DFT results

We ran r2SCAN shifted to the HSE06 gap on MnZrSe3 [C2/m] and found that its index of refraction at 23° to the b-axis for a wavelength of 589 nm is 3.60, its RI at 589 nm (34° from the c axis) is 3.67 and its 589 nm refractive index along an indicatrix axis inclined at 44° to a is 4.04. We ran r2SCAN+rVV10 shifted to the HSE06 gap on KHC5O4S2 [P21/c] and found that its refractive index for 589 nm light polarised parallel to the b-axis is 1.75, its RI at 589 nm (13° from the c axis) is 1.99 and its 589 nm refractive index along an indicatrix axis inclined at 32° to a is 2.10. When C5H9Br4FeN2 [P21] is calculated with r2SCAN+rVV10 shifted to the HSE06 gap, the 589 nm refractive index along an indicatrix axis inclined at 31° to a is 1.85, the refractive index for 589 nm light polarised parallel to the b-axis is 1.86 and the RI at 589 nm (31° from the c axis) is 1.89. We ran r2SCAN+rVV10 shifted to the HSE06 gap on Tl3PrSm2Se6 [C2/m] and found that its refractive index for 589 nm light polarised parallel to the b-axis is 3.00, its na(589 nm) is 3.00 and its index of refraction at 589 nm for light polarized perpendicular to the ab-plane is 3.06. We ran r2SCAN+rVV10 shifted to the HSE06 gap on TbHICl [R3m] and found that its ordinary refractive index at 589 nm is 2.28 and its refractive index n in the crystallographic c direction at λ = 589 nm is 2.18. When Cs2KTl3F6 [C2/m] is calculated with r2SCAN shifted to the HSE06 gap, the RI at 589 nm (24° from the c axis) is 1.76, the 589 nm refractive index along an indicatrix axis inclined at 36° to a is 1.78 and the refractive index for 589 nm light polarised parallel to the b-axis is 1.79. When Li2TlTmCl6 [R-3] is calculated with r2SCAN+rVV10 shifted to the HSE06 gap, the ordinary refractive index at 589 nm is 1.75 and the refractive index n in the crystallographic c direction at λ = 589 nm is 1.79. We ran r2SCAN+rVV10 shifted to the HSE06 gap on Cs3Y3USe8 [R-3m] and found that its ordinary refractive index at 589 nm is 2.30 and its refractive index n in the crystallographic c direction at λ = 589 nm is 2.12. When CsIrNbO6 [Imma] is calculated with r2SCAN shifted to the HSE06 gap, the na(589 nm) is 2.71, the refractive index for 589 nm light polarised parallel to the b-axis is 2.68 and the refractive index n in the crystallographic c direction at λ = 589 nm is 2.68. When CaSb2Te4 [R-3m] is calculated with r2SCAN+rVV10 shifted to the HSE06 gap, the ordinary refractive index at 589 nm is 4.92 and the refractive index n in the crystallographic c direction at λ = 589 nm is 5.25. When Cs4Hg3F10 [I4/mmm] is calculated with r2SCAN shifted to the HSE06 gap, the ordinary refractive index at 589 nm is 1.66 and the refractive index n in the crystallographic c direction at λ = 589 nm is 1.67. When C22H4F8O2 [P-1] is calculated with r2SCAN+rVV10 shifted to the HSE06 gap, the 589 nm refractive index along an indicatrix axis inclined at 51° to a is 1.55, the index of refraction at 35° to the b-axis for a wavelength of 589 nm is 2.18 and the RI at 589 nm (30° from the c axis) is 2.84. When GaPSe2S2 [C2] is calculated with r2SCAN+rVV10 shifted to the HSE06 gap, the refractive index for 589 nm light polarised parallel to the b-axis is 2.58, the 589 nm refractive index along an indicatrix axis inclined at 59° to a is 2.62 and the RI at 589 nm (15° from the c axis) is 2.68. We ran r2SCAN+rVV10 shifted to the HSE06 gap on C12H16Br2MnN8 [C2/c] and found that its 589 nm refractive index along an indicatrix axis inclined at 59° to a is 1.67, its refractive index for 589 nm light polarised parallel to the b-axis is 1.73 and its RI at 589 nm (29° from the c axis) is 1.76. When C7H8ClCuN3O2 [P-1] is calculated with r2SCAN+rVV10 shifted to the HSE06 gap, the refractive index at 589 nm nearly normal to the bc plane is 1.60, the RI at 589 nm (34° from the c axis) is 1.84 and the index of refraction at 55° to the b-axis for a wavelength of 589 nm is 2.03. When Y2BiPuO8 [Cmmm] is calculated with r2SCAN shifted to the HSE06 gap, the na(589 nm) is 3.00, the refractive index for 589 nm light polarised parallel to the b-axis is 2.35 and the refractive index n in the crystallographic c direction at λ = 589 nm is 2.15. We ran r2SCAN+U+rVV10 shifted to the HSE06 gap on CsFe2Cl6 [C2] and found that its 589 nm refractive index along an indicatrix axis inclined at 12° to a is 1.77, its RI at 589 nm (21° from the c axis) is 1.80 and its refractive index for 589 nm light polarised parallel to the b-axis is 1.84. When K4BaF6 [R-3c] is calculated with r2SCAN shifted to the HSE06 gap, the ordinary refractive index at 589 nm is 1.41 and the refractive index n in the crystallographic c direction at λ = 589 nm is 1.42. We ran r2SCAN+rVV10 shifted to the HSE06 gap on C12H18O2 [P-1] and found that its index of refraction at 19° to the b-axis for a wavelength of 589 nm is 1.61, its refractive index at 589 nm approximately along c* is 1.64 and its 589 nm refractive index along an indicatrix axis inclined at 3° to a is 1.69. When CaFe2I8 [C2/m] is calculated with r2SCAN+U+rVV10 shifted to the HSE06 gap, the refractive index for 589 nm light polarised parallel to the b-axis is 2.39, the RI at 589 nm (30° from the c axis) is 2.57 and the 589 nm refractive index along an indicatrix axis inclined at 33° to a is 2.91. We ran r2SCAN shifted to the HSE06 gap on In2O(PO4) [P-1] and found that its refractive index at 589 nm approximately along c* is 1.91, its 589 nm refractive index along an indicatrix axis inclined at 11° to a is 1.95 and its index of refraction at 7° to the b-axis for a wavelength of 589 nm is 2.18. We ran r2SCAN shifted to the HSE06 gap on Sr2NdCu2GaO7 [Ima2] and found that its na(589 nm) is 1.96, its refractive index for 589 nm light polarised parallel to the b-axis is 2.40 and its refractive index n in the crystallographic c direction at λ = 589 nm is 2.37. When RbZnNpS3 [Cmcm] is calculated with r2SCAN+rVV10 shifted to the HSE06 gap, the na(589 nm) is 2.53, the refractive index for 589 nm light polarised parallel to the b-axis is 2.18 and the refractive index n in the crystallographic c direction at λ = 589 nm is 2.49. We ran r2SCAN shifted to the HSE06 gap on Th2PON [P3m1] and found that its ordinary refractive index at 589 nm is 3.16 and its refractive index n in the crystallographic c direction at λ = 589 nm is 3.18. When Bi3HfNbO9 [P21] is calculated with r2SCAN shifted to the HSE06 gap, the index of refraction at 589 nm for light polarized perpendicular to the ab-plane is 2.34, the refractive index for 589 nm light polarised parallel to the b-axis is 2.36 and the na(589 nm) is 2.38. We ran r2SCAN+U+rVV10 shifted to the HSE06 gap on KMnBr2F [P4/mmm] and found that its ordinary refractive index at 589 nm is 1.84 and its refractive index n in the crystallographic c direction at λ = 589 nm is 1.70. We ran r2SCAN+rVV10 shifted to the HSE06 gap on CsS3 [P-1] and found that its RI at 589 nm (18° from the c axis) is 1.95, its 589 nm refractive index along an indicatrix axis inclined at 21° to a is 2.42 and its index of refraction at 12° to the b-axis for a wavelength of 589 nm is 2.51. We ran r2SCAN shifted to the HSE06 gap on Li2AgPS4 [Pmn21] and found that its na(589 nm) is 2.33, its refractive index for 589 nm light polarised parallel to the b-axis is 2.23 and its refractive index n in the crystallographic c direction at λ = 589 nm is 2.28. We ran r2SCAN shifted to the HSE06 gap on CsCr3V2Se8 [C2/m] and found that its refractive index at 589 nm approximately along c* is 2.96, its 589 nm refractive index along an indicatrix axis inclined at 5° to a is 3.38 and its refractive index for 589 nm light polarised parallel to the b-axis is 3.63. When SrBe3O4 [P-62c] is calculated with r2SCAN shifted to the HSE06 gap, the ordinary refractive index at 589 nm is 1.70 and the refractive index n in the crystallographic c direction at λ = 589 nm is 1.72. When InSeCl [P21/c] is calculated with r2SCAN+rVV10 shifted to the HSE06 gap, the 589 nm refractive index along an indicatrix axis inclined at 9° to a is 2.36, the refractive index at 589 nm approximately along c* is 2.43 and the refractive index for 589 nm light polarised parallel to the b-axis is 2.46. When Ra4Cu2Sc2O9 [Fmmm] is calculated with r2SCAN shifted to the HSE06 gap, the na(589 nm) is 2.00, the refractive index for 589 nm light polarised parallel to the b-axis is 3.07 and the refractive index n in the crystallographic c direction at λ = 589 nm is 2.44.